Calculated properties

compound & symmetry & functional & result \\
\hline
Li₂Mn₃Te₄ & P3̄m1 & r2SCAN+rVV10 & ΔE_f -0.73 eV/atom \\
Co₂FeMn & Fm3̄m & PBE & ΔE_f -0.04 eV/atom \\
F₄LiRu & I4₁md & r2SCAN & spin polarisation of the current along its most favourable direction 0.0 %; maximum altermagnetic splitting ΔE_max 0.00 eV; avg. altermagnetic splitting ΔE_avg 0.000 eV; altermagnetic (AM) stabilisation energy ΔE = min(E_non-AM) − min(E_AM) -1.2 meV per magnetic atom \\
BiBr₆Cs₃ & I4/m & r2SCAN+rVV10 & atomic volume 43.9 Å^3/atom \\